Calculated properties

| crystal | symmetry | case | method | theoretical lowest direct band-gap energy E<sub>dir</sub> [eV] |
|---|---|---|---|---|
| Pb<sub>2</sub>ZrTiO<sub>6</sub> (lead zirconium titanium oxide) | #99 | -1.2% biaxial strain in the (001) plane | HSE | 3.655 |
| Na<sub>6</sub>SbBi | #187 | on the lattice of Na6AsBi | r2SCAN+D3(BJ) | 0.777 |
| YIn<sub>2</sub>Ga<sub>9</sub>N<sub>12</sub> (yttrium indium gallium nitride) | #1 | +3% biaxial strain in the (010) plane, other dimensions held | r2SCAN+rVV10 | 1.137 |
| cotunnite-type CaH<sub>2</sub> | - | +6.75% shear strain between [001] and [100] | LDA (VWN) | 3.364 |